Calculated properties

MoCoSr2O6 (#14)
functional: r2SCAN+U
gap slope with pressure: -25.6 meV/GPa
calculated gap slope with log volume: 3.77 eV
calculated least direct gap slope with log volume: 3.77 eV
log moment slope with log volume: -0.02
hydrostatic bulk modulus: 147 GPa

cubic hafnium pyrovanadate (#205)
functional: r2SCAN meta-GGA
gap slope with pressure: 24.3 meV/GPa
calculated gap slope with log volume: -1.91 eV
calculated least direct gap slope with log volume: -1.51 eV
hydrostatic bulk modulus: 78.7 GPa